Calculated properties

Compound & Space group & Case & Method & Remark & Result \\
\hline
bare wurtzite ZnO(10-10) surface & - & Cl atom (in ClMoO2; bonded to Mo, and to Zn of the surface) of reacted MoO2Cl2 (split into ClMoO2 (on O and Zn) and Cl (on Zn)), coverage 0.75 per nm² & PBEsol ΔSCF on r2SCAN+rVV10 geometries & its lab check passed, but had no case like this; other products may be lower & Cl 2p3/2 binding energy (referenced to the vacuum level of the adsorbate-free surface, calibrated to one measured line) 203.86 eV \\
H at the Σ9 (114)[1-10] symmetric tilt grain boundary in fcc Cu & - & interstitial, 3.69 solute atoms per nm² & PBEsol + Landauer transport & the same calculation in r2SCAN missed its lab check on pure metals' clean boundaries; a lower structure may exist; may not be converged & impurity-induced excess boundary resistance (resistance × area) 0.090 fΩ m²; area-specific resistance 0.208 fΩ m²; mean electron reflectivity 19.1 %; conductance per area from the Landauer formula 0.9183 ×10¹⁵ S/m² \\
reaction [Hf(OH)4(H2O)2] + C5H9NO4 ⇌ [Hf(C5H7NO4)(OH)2(H2O)2] + 2 H2O in aqueous solution & - & ligand, in any protonation state: L-glutamate & PBE0-D3(BJ)/SMD//B3LYP-D4 with 12 explicit outer waters & not checked against measurements, and ωB97M-V/SMD's mean absolute error on binding constants is 2.5 log units & common logarithm of the reaction equilibrium constant at 25 °C 7.1 \\
amorphous HfO2 with 6.7 F per nm² & - & O atom (bonded to C, and to Hf of the surface) of intact adsorbed acetic acid, coverage 0.84 per nm² & PBEsol ΔSCF on r2SCAN+rVV10 geometries & not checked against measurements; one small patch, and a learned potential made the glass; the surface is metastable, as it has a lower form; at best metastable, as a reacted form is lower; a bond of the surface opens & O 1s XPS chemical shift referenced to the O atom bonded to C in the free AcOH molecule 0.51 eV \\
cubic niobium(IV) carbide & Fm-3m & Sb at the Nb position, rich limits set by the pure elements or spontaneous vacancies, ignoring other compounds & DFT-r2SCAN & not checked against measurements & heat of solution of bulk antimony at the Nb-rich limit 4.78 eV; heat of solution of bulk antimony at the C-rich limit 4.72 eV \\
hydroxyl-covered monoclinic ZrO2(-111) with a bridging OH density of 4.5 × 10¹⁴ cm⁻² & - & surface Zr atom (bonded to 6 O, and to Br of the adsorbate; 1.5 Å below the adsorbate-free surface's top heavy atom; one of 2 alike) beside the adsorbed product of the step O-H* + ZrBr4 → O-ZrBr3* + HBr, coverage 0.75 per nm² & r2SCAN ΔSCF on r2SCAN+rVV10 geometries & its lab check passed, but had no case like this; its calibration, in a metal, may not carry over; the product may have lower forms; less sure for a transition metal in a compound & Zr 3d5/2 binding energy (referenced to the vacuum level of the adsorbate-free surface, calibrated to one measured line) 185.92 eV \\
ZrI4* + AlI2* → AlI3* + ZrI3* on the Al-terminated D023 ZrAl3(110) surface & - & - & RPBE//rev-vdW-DF2 & this method puts whole depositions too far uphill & reaction energy for separately adsorbed reactants and products 0.25 eV \\
SiH/Ti5Si3(0001) with mixed Si/Ti termination & - & - & rev-vdW-DF2 & this method missed its lab check; the program warned about an electronic state & formation energy (reference species: SiH4(g), H2(g)) -0.92 eV \\
(100) silicon substrate, originally bare with buckled dimers in a p(2×2) pattern, that has taken up 1.7 × 10¹⁴ HCl/cm² & - & recoil ejection of SiCl from the surface, kick along the outward normal to the group SiCl as a whole, which has 3 Si-Si bonds to the surface and whose Si lies 1.94 Å below the highest atom, 1.18 nm² cell at 0 K, one trajectory after a recoil of 9.443 eV & r2SCAN molecular dynamics & - & potential energy gained by the system at time 9.75 fs 0.94 eV; potential energy gained by the system at time 20.26 fs 2.75 eV; potential energy gained by the system at time 33.87 fs 4.67 eV; potential energy gained by the system at time 49.2 fs 5.71 eV; potential energy gained by the system at time 66.8 fs 6.45 eV; potential energy gained by the system at time 91 fs 6.78 eV \\
amorphous InZnO_x (In/Zn = 5/1) & - & In atom (bonded to 5 O; 3.51 Å from the defect) at interstitial H (charge -1; as H on metal; nearest metals In at 1.9 Å, In at 2.0 Å, Zn at 2.7 Å, In at 2.9 Å and In at 3.5 Å) & DFT-r2SCAN & such values missed their lab check, which had only other elements; a learned potential made the glass; usually not the lowest form at this charge; includes a lasting rearrangement of the glass; the sign means little, as η is near 1 & ¹¹⁵In NQCC (C_Q) -98 MHz; quadrupolar asymmetry parameter ηQ 0.92 \\
NH3* → NH2* + H* step on the (0001) facet of Ru precovered with 1.3 COD per nm² & - & 1.59 nm² cell, cod: 1,5-cyclooctadiene & harmonic transition-state theory on rev-vdW-DF2 & this method missed its lab check on clean surfaces' barriers & 200 °C forward rate constant, log10(k/s⁻¹) 2.3; 300 °C forward rate constant, log10(k/s⁻¹) 4.2; 400 °C forward rate constant, log10(k/s⁻¹) 5.5; log10 of the reverse rate coefficient in s⁻¹ per surface site at 300 °C, for unit coverages of the reacting species 1.7 \\
thermal ALD of Mo5Si3 on Si-terminated Mo5Si3(110) from MoF5, then SiH3Cl & - & doses: 10 Pa for 2 s then 100 Pa for 10 s, with 5 s purges & a mean-field microkinetic model on RPBE//rev-vdW-DF2 (worse than guessing on published processes) & this model missed its lab check; growth from the precursor alone may be false; some by-products' volatility is assumed; saturation is unsure, as dense layers rebuild the surface; no growth of Mo5Si3; that may be false, as this functional puts deposition too far uphill & net Mo gain per ALD cycle at a substrate temperature of 100 °C 0.00 atoms/nm²; net Si gain per ALD cycle at a substrate temperature of 100 °C 0.00 atoms/nm²; net Mo gain per ALD cycle at a substrate temperature of 200 °C 0.00 atoms/nm²; net Si gain per ALD cycle at a substrate temperature of 200 °C 0.00 atoms/nm² \\
cubic yttrium(III) oxide & Ia-3 & Fe at the Y position, on the Y site with 6 O neighbours at a mean 2.28 Å, net spin 3 μB at charge +2 and 4 μB at charge +1 & DFT-r2SCAN & a lower electronic state was found; the carrier changes its orbital on the way; the host also self-traps holes; from an extrapolated curve; such barriers missed their lab check, and real ones can be far lower & hole capture barrier from Marcus theory (initial charge state +1) 0.09 eV \\
Sb interstitial in a-SiBCN with 8% H & - & charge +2, Fermi level at mid-gap, mean over cells' lowest sites & DFT-r2SCAN & not checked against measurements; the glass is a bond-switching model; the guest binds to a flaw of the glass in some cells; charge or spin leaves the guest in some cells; the glass settled further in some cells & dissolution energy relative to bulk Sb 2.69 eV; solution energy with a gas-phase Sb atom as reference 0.15 eV \\
Dy2O3 & Ia-3 & interstitial C, in the growth that favours it most, with chemical potentials relative to the elements of 0 eV for C & r2SCAN with HSE06 band edges & a lower state may be missing; the guest's 4f shell is frozen; not checked against measurements & E_form at the VBM (q = +2) -1.39 eV \\
amorphous In-Ga-Zn-O (In:Ga:Zn = 1:4:1) & - & O atom (neighbours Ga at 1.87 Å (which has 4 O), Ga at 1.87 Å (4 O), Ga at 1.88 Å (5 O); 3.82 Å from the defect) at an O vacancy holding one H (charge +1; as H on metal; the missing O was bonded to 1 In and 2 Ga; nearest metals Ga at 2.0 Å, In at 2.1 Å, Ga at 2.2 Å, Ga at 3.1 Å and In at 3.6 Å) & LAK on r2SCAN geometries & such values missed their lab check; a learned potential made the glass & C_Q (e²qQ/h) of ¹⁷O 5.80 MHz; quadrupolar asymmetry parameter ηQ 0.25 \\
CoAl & Pm-3m & antisite disorder, long-range order parameter 0.75, where 1 is ordered and 0 random, begun with parallel moments, atoms at rest, averaged over directions, two spin channels in parallel & r2SCAN + Kubo-Greenwood on PBEsol geometries & not checked against measurements; spin mixing could raise it; functionals differ widely on it; from only two cells; this functional tends to overestimate metals' moments & residual resistivity ρ0 94.9 μΩ·cm \\
Ge(110), with one H on each top Ge atom & - & etch step (*Ge)(*GeH)2GeH + NF2(g) → (*Ge)(*GeH)2Ge• + NHF2(g) (NF2• taking H), 1.36 nm² cell & r2SCAN+rVV10 & its k-points omit Γ, so the gap may be too wide & highest occupied level of the slab relative to the vacuum level before reaction -4.97 eV; LUMO level of the slab before the etch step (E_vac = 0) -2.84 eV; slab HOMO energy vs. vacuum after reaction, with any gas-phase product removed -4.87 eV \\
an O vacancy with added S near the interface of amorphous HfO2 on amorphous InGaZnO4 & - & 5.7 Å into the amorphous HfO2 from interface 1 & TASK & one site in one model; one charge is only metastable; the passivant doesn't stay bonded at the defect; includes a wider rearrangement of the stack; an unsure charge correction; its depth differs with its charge; the same calculation in HSE06 missed its lab check & (+6/+5) charge transition level above the VBM of amorphous InGaZnO4 2.91 eV \\
Ta(NtBu)(NEt2)3 adsorbed on bare In0.5Ga0.5As(110) & - & coverage 0.51 per nm², intact & r2SCAN+rVV10 & the alloy is an ordered stand-in & E_def(surface) 0.54 eV; adsorbate distortion energy 0.98 eV; ΔE_int of the deformed adsorbate and slab -3.04 eV; nonlocal correlation contribution to the adsorption energy (dispersion) -1.05 eV \\
fragmentation of surface-bound Rh(CH2CHCH2)(CO)2 into surface-bound Rh(CH2CHCH2)(CO) and CO on the (111) face of rhodium initially covered by 7.9 CO/nm² & - & 1.01 nm² cell & rev-vdW-DF2 & - & length of the breaking Rh-O bond in the transition state 3.18 Å; magnitude of the imaginary vibrational wavenumber at the saddle point, slab kept rigid 38 cm^-1; net QTAIM charge on the adsorbate in the transition state 0.13 e; ZPE difference between transition state and initial state -0.05 eV \\
amorphous InZnO_x (In/Zn = 2/1) & - & Zn atom (bonded to 4 O; 3.94 Å from the defect) at an O vacancy holding one H (charge +1; as H on metal; the missing O was bonded to 3 In and 1 Zn; nearest metals In at 2.3 Å, In at 2.4 Å, In at 2.4 Å, Zn at 2.7 Å and In at 2.9 Å) & DFT-r2SCAN & not checked against measurements; a learned potential made the glass; the structure isn't a minimum in HSE06; includes a lasting rearrangement of the glass; without the cell's charged background, about 0.2 eV higher per unit of positive charge; with the core hole its sign may differ & Zn 1s BE shift (initial state only) vs. mean Zn BE of the defect-free film 0.39 eV; change in the atom's initial-state Zn 1s binding energy on introducing the defect -0.13 eV \\
pristine Mo(110) & - & band of the antisymmetric N-H stretch of NH2 bonded to two Mo (2 modes per cell) at the reacting site after the step N2H4 → NH2* + NH2* (N2H4 dissociates at its N-N bond), 1.1 nm² cell & rev-vdW-DF2 & the product may have lower forms & mean length of the bonds involved in the stretch 1.026 Å \\
hexagonal niobium disilicide & P6222 & W at the Si position & RPBE on r2SCAN geometries & not checked against measurements & dissolution energy of W with elemental bulk W and Si as reference states 2.57 eV \\
bare Ni(111) & - & N atom (in C6H18N3Ti; bonded to 2 C and Ti, and to Ni of the surface) of the adsorbed product of the step Ti(NMe2)4 → Ti(NMe2)3* + NMe2*, coverage 1.20 per nm² & RPBE ΔSCF on r2SCAN+rVV10 geometries & not checked against measurements; the product may have lower forms & N 1s binding energy shift with respect to N bound to 2 C and one Ti in gas-phase TDMAT (work function of the adsorbate-free surface added) 0.48 eV \\
α-cristobalite SiO2(101) with 4.9 single silanols per nm² & - & reaction O-Ni(C5H5)* + N2H4 → O-Ni(NHNH2)* + CpH (co-reactant's ligand exchange; following O-H* + NiCp2 → O-Ni(C5H5)* + CpH; the grafted Ni is bonded to one O of the surface), 1.63 nm² cell & HSE06-D3(BJ)//r2SCAN+rVV10 & not checked against measurements & ΔE_ads before reaction (negative if bound) -1.18 eV; E_rxn (separated products vs. separated reactants) 0.56 eV; E_rxn with the gaseous product still adsorbed, relative to the separated reactants 0.56 eV; desorption energy E_des (gaseous product) 0.00 eV \\
rhombohedral lanthanum aluminum oxide & R-3c & complex of F at the O position and Mg at the Al position, in its lowest form at each charge & DFT-HSE06 & rough, as the host's stress is far from linear; not checked against measurements & relaxation volume in charge state 0 7.1 Å^3; dE_f/dε for biaxial strain in the (001) plane, tension positive, q = 0 -150 meV/%; minimum ∂E_form/∂ε over orientations, uniaxial tension along [100] with lateral relaxation, charge state 0 -39 meV/%; strain derivative of the defect formation energy for uniaxial stress along [100] (tensile strain positive), charge state 0, maximum over defect orientations -28 meV/% \\
clean hexagonal La2O3(0001) & - & surface O atom (bonded to 2 La, and to Mo of the adsorbate; 1.0 Å above the adsorbate-free surface's top heavy atom) beside intact adsorbed MoF6, coverage 0.83 per nm² & r2SCAN on r2SCAN+rVV10 geometries & partly dissociated, with a bond stretched by over 18%; at best metastable, as a reacted form is lower; a bond of the surface opens; a little less sure, as it converged slowly & Bader charge on core-ionised O, counting the hole's positive charge -0.64 e \\
2H-tungsten(IV) selenide & - & N at the Se position, 2H polytype, at the measured lattice, charge -1, C3v symmetry, local vibrational mode: the 2nd highest of 3, mainly a stretch of W-N, degenerate & DFT-r2SCAN & - & harmonic frequency 573 cm^-1; harmonic frequency ω with nitrogen-15 substituted for the defect's nitrogen-14 atom 554 cm^-1 \\
an extra Ni atom in amorphous La2O3 & - & charge 0, mean over cells' lowest sites & DFT-r2SCAN & not checked against measurements; a learned potential made the glass; charge or spin leaves the guest in some cells; the glass settled further in some cells & dissolution energy relative to bulk Ni 1.07 eV; solution energy with a gas-phase Ni atom as reference -3.52 eV \\
cation-codoped polar orthorhombic Hf0.5Zr0.5O2 containing Al (12.5% of cation sites) and Mo (6.25% of cation sites) & - & stress-free, one quasi-random Hf13Zr13Al4Mo2O64 cell, lowest unconstrained path found for polarization reversal in 32 formula units & r2SCAN+rVV10 & not checked against measurements; the saddle is unconfirmed & ferroelectric switching barrier 3.0 meV per formula unit \\
amorphous In-Ga-Zn-O (In:Ga:Zn = 3:2:1) & - & In atom (bonded to 6 O at 2.10 to 2.25 Å), defect-free, quenched sample 4 & HSE06 on r2SCAN geometries & such values missed their lab check, which had only other elements; a learned potential made the glass & ¹¹⁵In NQCC (C_Q) -179 MHz \\